Within RPBE, a (30-34) twin boundary in TaN with the WC structure (remark: not checked against measurements; a lower structure may exist) is found to have a GBE (grain boundary energy) of 2.218 J m-2.
Within r²SCAN+rVV10, tetrakis(dimethylamido)hafnium adsorbed on a full inhibitor layer of acetylacetone (enol) (bound by Hacac + OH* → C5H7O2* + H2O; 4.1 per nm²) on a-MoO3 surface (4.1 OH nm⁻²) representing the native oxide of molybdenum (A = 1.46 nm² per cell) (remark: one patch of a glass that a learned potential made; the inhibitor has turned some surface atoms into loose molecules, and may etch) is found to have a height of the precursor's Hf relative to the undisturbed layer's topmost non-H atom of 0.4 Å.